Simulation summary

Calculations on gaseous V(NEtMe)4 (name: tetrakis(ethylmethylamido)vanadium) with r2SCAN-D4//ωB97X-D3(BJ) (remark: not checked against measurements) yield a vertical IP of 6.10 eV, an adiabatic ionization energy (AIE) of 5.34 eV, an EA_ad of 0.28 eV and an anion vertical detachment energy of 0.64 eV.
Calculations on gaseous NiBr2 (name: nickel dibromide) with PBE0-D3(BJ)//ωB97X-D3(BJ) (remark: not checked against measurements) yield a vertical IP of 10.36 eV and an EA_ad of 2.94 eV.
Calculations on gaseous Rh(MeCp) (name: (methylcyclopentadienyl)rhodium) with CCSD(T)//ωB97X-D3(BJ) (remark: not checked against measurements) yield a vertical IP of 6.39 eV, an adiabatic ionization energy (AIE) of 6.20 eV, a vertical electron affinity of 0.73 eV, an EA_ad of 0.76 eV and an anion vertical detachment energy of 0.81 eV.
Calculations on gaseous Sn(OH)(Me-amd) (name: (N,N'-dimethylacetamidinato)(hydroxo)tin) with ωB97M-V//ωB97X-D3(BJ) (remark: not checked against measurements) yield a vertical IP of 7.93 eV, an adiabatic ionization energy (AIE) of 7.43 eV, an AEA with rearrangement upon electron attachment of 0.21 eV and a vertical detachment energy of the rearranged negative ion of 1.30 eV.
With ωB97M-V//ωB97X-D3(BJ), we obtain for gaseous TiEtCl (name: chloro(ethyl)titanium) (remark: not checked against measurements; not a one-electron transition, so may not be a spectrum's first strong band) a vertical IP of 7.08 eV.
Calculations on gaseous NHSiMe3 (name: trimethylsilylaminyl radical) with r2SCAN-D4//ωB97X-D3(BJ) (remark: not checked against measurements) yield a vertical IP of 9.25 eV, an adiabatic IE with rearrangement upon ionization of 5.78 eV, a vertical electron affinity of 1.20 eV and an anion vertical detachment energy of 1.99 eV.
With CCSD(T)//ωB97X-D3(BJ), we obtain for gaseous SiEt(NMe2) (name: (dimethylamido)(ethyl)silicon) (remark: not checked against measurements) a vertical IP of 7.89 eV and an adiabatic ionization energy (AIE) of 7.51 eV.
With B2GP-PLYP-D3(BJ)//ωB97X-D3(BJ), we obtain for gaseous GaF3(py) (name: trifluoro(pyridine)gallium) (remark: not checked against measurements) a vertical IP of 11.15 eV, an ionization energy (adiabatic, cation in loosely held pieces) of 10.64 eV, a vertical electron affinity of 0.64 eV, an EA_ad of 1.15 eV and an anion vertical detachment energy of 1.47 eV.